{"compound": "interfacial germanium impurity on silicon lattice sites, TiSi(001) on Si(111)", "system": "0.49 x 10^14 cm^-2", "method": "DFT (r2SCAN)", "remark": "the contact is strongly strained; an idealized interface; this method failed its lab check", "segregation energy (from the interior of Si) [eV]": -0.09, "segregation energy (from the interior of TiSi) [eV]": -0.31}
{"compound": "H as an interstitial at the interface of C49-TiSi2(021) on Si(110)", "system": "1.19×10¹⁴ per cm²", "method": "hybrid DFT (HSE06)", "remark": "the contact is strongly strained; an idealized interface; the same calculation in r2SCAN failed its lab check", "segregation energy (from the interior of Si) [eV]": -1.81, "segregation energy (from the interior of C49-TiSi2) [eV]": -1.03, "partition energy (inside C49-TiSi2 less inside Si) [eV]": -0.78}
{"compound": "Mg substituting for Ga or In at the In0.5Ga0.5P/GaAs(001) interface", "system": "1.56 x 10^14 cm^-2", "method": "hybrid DFT (HSE06)", "segregation energy (from the interior of GaAs) [eV]": -0.17, "segregation energy (from the interior of In0.5Ga0.5P) [eV]": -0.16, "partition energy (inside In0.5Ga0.5P less inside GaAs) [eV]": -0.01}
{"compound": "interstitial Cl at the SiO2/Si0.75Ge0.25(001) interface", "system": "1.66 x 10^14 cm^-2", "method": "hybrid DFT (HSE06)", "remark": "another sort of site lies lower; a nearly equal site gives another shift; this method puts another site lower; a lone dopant may differ; an idealized interface; this method failed its lab check", "segregation energy (from the interior of Si0.75Ge0.25) [eV]": -1.92}